First-principles data

compound, symmetry, case, functional, electronic density of states near the Fermi level (within about 0.2 eV) [states/eV per atom]
Hg4SiGe3, No. 160, constrained to the Sn4SiGe3 lattice, DFT (PBEsol), 0.349
La2ZrScGa4, No. 123, -, DFT (PBEsol), 0.683
Mo2ReS4Se2, No. 8, at 4 GPa, DFT-LDA, 0.524
Zr4Ti2MoBi, No. 38, -, HSE12s, 0.523